## rearranged amorphous SiO₂ with F, one impact of a neutral 25 eV Ar atom, θ = 0°, impact point 0.1 Å from the uppermost Si atom, impact parameter 0.89 Å to an F at +0.8 Å and 0.10 Å to an Si at −0.4 Å relative to the top, Ts = 0 K
RPBE on r2SCAN geometries results
remark: not checked against measurements; one trajectory, not a mean; a learned potential made the glass
lasting change in total energy on going from the undisturbed target and free incident particle to the relaxed target plus any departed particles at rest: 3.19 eV

## the gas-phase dissociative ionization e⁻ + BCl2(iPr-amd) → BCl2 + iPr-amd⁺ (rearranged) + 2 e⁻, iPr-amd: N,N'-diisopropylacetamidinato
r2SCAN-D4//ωB97X-D3(BJ) results
remark: not checked against measurements
0 K thermochemical threshold energy: 10.68 eV

## CH₃CH₂OH(ads) → CH₃CHOH(ads) + H(ads) on Me-amd-precovered (2.5 nm⁻²) Rh(111), 1.57 nm² cell, Me-amd: N,N'-dimethylacetamidinate
r2SCAN+rVV10//rev-vdW-DF2 results
remark: the same calculation in rev-vdW-DF2 missed its lab check on clean surfaces' barriers; the slab's lower magnetic state isn't used
transition-state energy relative to the adsorbed reactant: 0.75 eV
reverse activation barrier from the separately adsorbed products: 0.95 eV

## HfO2 [Pca21], Y on Hf's site next to Y on Hf's site, in its lowest form at each charge
HSE06 results
remark: the pair may not be bound; not checked against measurements
relaxation volume in charge state -2 with the Fermi level at the valence band maximum: 15.0 Å^3
defect relaxation volume in charge state -2 at EF = E_CBM: 12.2 Å^3
strain derivative of the defect formation energy, dE_f/dε, for biaxial tension in the (001) plane, q = -2, EF at the VBM: -271 meV/%
dE_f/dε (uniaxial stress ∥ [100], tensile ε > 0, q = -2, EF = E_VBM): -34 meV/%

## cubic gold (Au) [Fm3̄m, No. 225], lanthanum replacing gold at the intrinsic stacking fault on the (111) plane
r2SCAN (VASP) results
net atomic charge of La from Bader analysis, site nearest the fault plane: 1.7 e
distance from La on the site closest to the fault plane to its nearest Au neighbor: 3.017 Å
off-center displacement of La at the site closest to the fault plane: 0.03 Å
QTAIM charge of La at a site remote from the fault: 1.6 e
distance from La to its nearest Au neighbor in the bulk-like region far from the fault: 3.003 Å
off-site shift Δr(La) at a site remote from the fault: 0.00 Å

## surface obtained by adding 11.9 O atoms per nm² to bare Ru(0001), recoil ejection of O from the surface, oxygen at the very top of the slab, attached through 3 O–Ru bonds, recoiling perpendicularly outward, 0 K, 0.76 nm² cell
r2SCAN molecular dynamics results
remark: not checked against measurements
estimated residual outward kinetic energy of O after escape, for a recoil energy of 5.392 eV: 0.15 eV
estimated residual outward kinetic energy of O after escape, for a recoil energy of 7.381 eV: 2.21 eV

## polar orthorhombic (Pca21) Hf0.25Zr0.75O2 with Ca on 6.25% of the cation sites and compensating vacancies on 3.12% of the O sites, stress-free, one quasi-random Zr23Hf7Ca2O62 cell, single domain, axis 1 the long one and 3 along the polarization as counted from fluorite
r2SCAN results
remark: not checked against measurements
stiffness matrix element C44: 80 GPa
stiffness matrix element C55: 70 GPa
stiffness matrix element C66: 101 GPa

## m-zirconia, Te incorporated on the O sublattice, charge -1, spin 1/2, on the O site with 3 Zr at a mean 2.09 Å, about C1 symmetry, nucleus: Zr with 7 O at 2.06 to 2.26 Å, 3.22 Å from the atom with the most spin
DD-PBE0 on HSE06 geometries results
remark: hardly checked against measurements for such a metal; much of the isotropic part may be the PAW potential's error; the isotropic part is numerically unsure by about 3 MHz; the orbital term is left out, and may be large; the isotropic part lacks core polarization
isotropic component of the ⁹¹Zr hyperfine tensor: 6.55 MHz

## silicon (Si), substitutional Cl, charge 0, spin 1/2, about C1 symmetry, nucleus: Cl with 1 Si at 2.15 Å, part of the defect, 3.02 Å from the atom with the most spin
r2SCAN on HSE06 geometries results
remark: may be spin-contaminated; the isotropic part lacks core polarization; in a test radical the isotropic part was over 25% off the all-electron value
isotropic part of the ³⁵Cl hyperfine interaction: 25.2 MHz
anisotropic ³⁵Cl hyperfine parameter b (A∥ = a + 2b): 5.52 MHz

## first transition state in the aqueous cleavage of the Si-O bond of Si(OH)3-OB(OH)2 (a cluster model of borosilicate glass) by HF with H3PO4, 3 further explicit waters, etchant at 1 mol/L, its parts already together, associative path; at this point: Si-F forms and 2 H transfers
ωB97M-V/SMD//B3LYP-D4 results
Wiberg index of the scissile Si–O bond to the leaving group: 0.70
intrinsic atomic orbital (IAO) charge on the Si center: 1.94 e
IAO charge q(O) of the leaving atom: -0.86 e
Si-F Wiberg bond order (forming bond): 0.18

## germanium (Ge), substitutional Re, minimum-energy configuration at every charge state
r2SCAN results
relaxation volume in charge state -1 with the Fermi level at the valence band maximum: -0.3 Å^3
defect relaxation volume in charge state -1 at EF = E_CBM: -7.8 Å^3
strain derivative of the defect formation energy, dE_f/dε, for biaxial tension in the (001) plane, q = -1, EF at the VBM: 2 meV/%
dE_f/dε (uniaxial stress ∥ [110], tensile ε > 0, q = -1, EF = E_VBM): 1 meV/%

## 4H-SiC [P63mc], vanadium (V, which isn't a vacancy) on Si's site, 4H polytype, charge 0, spin 1/2, on the quasi-cubic site of Si, about Cs symmetry, nucleus: Si with 4 C at 1.88 to 1.90 Å, 3.13 Å from the atom with the most spin
HSE06 results
remark: the isotropic part lacks core polarization
²⁹Si principal hyperfine coupling constant (smallest in magnitude): -0.47 MHz
intermediate-magnitude principal value of the ²⁹Si hyperfine tensor: -1.07 MHz
²⁹Si HF tensor principal value Aii (largest in magnitude): -1.99 MHz

## electron-induced heterolytic dissociation W(CO)₃(NH₃) → W(CO)₃⁻ + NH₃⁺ in the gas phase
CCSD(T)//ωB97X-D3(BJ) results
remark: not checked against measurements
0 K thermochemical threshold energy: 9.86 eV

## GaN(10-10), with one NH2 on each top Ga and one H on each top N, reaction N-GaMe2* + NH2 → N-GaMe(NH2)* + Me (ligand's substitution by a radical; following N-H* + GaMe3 → N-GaMe2* + CH4; the grafted Ga is bonded to one N and one NH2 of the surface), 0.99 nm² cell
transition-state theory on r2SCAN+rVV10 results
remark: not checked against measurements
base-10 logarithm of the per-site rate (s⁻¹, per free site) of barrier crossing from the gas at 1 Torr and 100 °C: -7.3
base-10 logarithm of the per-site rate (s⁻¹, per free site) of barrier crossing from the gas at 1 Torr and 200 °C: -5.2
base-10 logarithm of the per-site rate (s⁻¹, per free site) of barrier crossing from the gas at 1 Torr and 300 °C: -3.9
base-10 logarithm of the per-site rate (s⁻¹, per free site) of barrier crossing from the gas at 1 Torr and 400 °C: -2.9
log10 of the surface reaction rate constant in s⁻¹, starting from the adsorbed state, at 100 °C: -0.8
log10 of the surface reaction rate constant in s⁻¹, starting from the adsorbed state, at 200 °C: 1.7

## monoclinic IGZO (InGaZnO₄) [P2/m, No. 10], Al-vacancy pair (Al_Ga–Va_Ga), cation-ordered structure, total magnetic moment 0 μB for q = -1 and 1 μB for q = -2, metastable configuration at q = -1
DD-r2SCAN results
remark: one charge is never the lowest (negative U); a lower electronic state was found; such values missed their lab check
emission FWHM at 0 K for electron capture in charge state -1: 0.40 eV

## polar o-HfO₂ with 6.25% of the cations replaced by Ca and 3.12% of the O sites left vacant as compensation, (001) film, -2% biaxial strain, Hf₃₀Ca₂O₆₂ SQS cell, homogeneous polarization switching via the tetragonal phase
r2SCAN+rVV10 results
volume per cation at the transition state: 32.47 Å^3
calculated band gap (at the transition state): 4.27 eV

## pristine Cu(110), surface Cu atom (bonded to 7 Cu, and to N of the adsorbate; 0.1 Å above the adsorbate-free surface's top heavy atom; one of 2 alike) beside the adsorbed product of the step SiMe3(NMe2) → SiMe3* + NMe2*, adsorbed at a surface density of 0.93 × 10¹⁴ per cm²
RPBE ΔSCF on r2SCAN+rVV10 geometries results
remark: its lab check passed, but had no case like this; the product may have lower forms
BE(Cu 2p3/2) relative to the Fermi edge with single-line experimental calibration: 932.33 eV
Cu 2p3/2 chemical shift referenced to the substrate's own Cu 2p3/2 line: -0.48 eV

## corundum (alumina), C incorporated on the O sublattice, M_tot = 0 μ_B at q = +6, M_tot = 1 μ_B at q = +5, metastable state at q = +6
r2SCAN results
remark: it has rearranged away from the named sites; one charge is never the lowest (negative U); the same atoms are lower as another defect; an unsure charge correction; the carrier changes its orbital on the way; such barriers missed their lab check, and real ones can be far lower
classical hole trapping barrier from configuration-coordinate potential energy curves, defect charge +5 before capture: 0.60 eV
Marcus-theory energy barrier to hole capture, initial charge +5: 0.52 eV

## TiO₂ in the rutile structure with Ti partially replaced by Sc and W (2 and 1, respectively, in 16 formula units), Cm symmetry, lowest in energy of the configurations tested, zero-stress cell, axes as in ideal rutile (a ≤ b), single domain at constant strain and 0 K
LDA results
remark: the same calculation in r2SCAN+rVV10 missed its lab check; the rutile cell can't hold a distortion that may lower it; functionals disagree on how polar it is; the cell is polar, so this may be a frozen ferroelectric's response; undoped rutile TiO2 comes out much too soft
lowest eigenvalue of ε(0): 166
second-largest principal static dielectric constant: 230
largest principal static dielectric constant: 840

## cubic scandium oxide [Ia3̄, No. 206], vacant Sc site, Sc site, CN = 6 (O), d_avg = 2.12 Å, M = 0 μB (q = -1), 1 μB (q = -2), metastable at q = -2
HISS results
remark: one charge is never the lowest (negative U); a lower electronic state was found; the carrier changes its orbital on the way; one vibration describes it poorly; from an extrapolated curve; such barriers missed their lab check, and real ones can be far lower
classical electron capture barrier at charge -1 from the configuration coordinate diagram: 0.05 eV

## cadmium telluride (CdTe), Zr incorporated on the Cd sublattice, net spin moment: 0 μB for charge +2, 1 μB for charge +1
HISS results
remark: such values missed their lab check
vertical emission energy for radiative electron capture at charge state +2: 0.72 eV
Franck-Condon photoionization energy for electron release from charge +1: 1.31 eV
classical (Franck-Condon) emission energy for radiative hole capture at charge +1: 0.54 eV
Franck-Condon photoionization energy for hole release from charge +2: 1.13 eV

## cubic diamond (carbon), F in an interstitial position, q = -1, defect density 1×10²⁰ cm⁻³, RTA at 300 K, without phonon-carrier scattering
HSE06 (partly with r2SCAN force constants) + T-matrix and Boltzmann transport results
remark: the same calculation in r2SCAN missed its lab check on dopants that give free carriers; may not be converged in the phonon mesh; from a small supercell, whose images affect the defect strongly; rough, as an atom is too loosely held to be harmonic
phonon frequency f_50 at 50% of the accumulated κph: 9.5 THz
Λph at 50% cumulative κph: 700 nm

## 2H-tungsten diselenide, Ti incorporated on the W sublattice, net spin moment: 1 μB for charge -1, 0 μB for charge -2
HSE06 results
remark: an unsure charge correction
ΔQ in the one-dimensional configuration coordinate diagram (-1/-2): 1.13 amu^½ Å
maximum atomic displacement between charge states -1 and -2: 0.04 Å

## inward diffusion of F at the Si-terminated TaSi2(10-12) surface, the most weakly bound atom of an adsorbed layer of 4.9 F atoms/nm² (5 per cell), with the others left on the surface, from its most stable site on the surface to that up to 2.15 Å deep
r2SCAN+rVV10 on rescaled rev-vdW-DF2 geometries results
remark: not checked against measurements
overall activation barrier Ea (not ZPE-corrected): 3.82 eV